[r2SCAN+rVV10//rev-vdW-DF2] SiHCl2* → SiHCl* + Cl* on Cu(111) (remark: the same calculation in rev-vdW-DF2 missed its lab check): activation barrier from the adsorbed reactant = 0.26 eV